Computed values

According to GAM, Ni2Sr4Ba2SO7 (space group P-1) (remark: doubtful: it includes the strain energy of another functional's geometry) has a mixing enthalpy with respect to C2/c BaSr2NiO4 and C2/c BaSr2NiS4 of 33.59 meV per atom.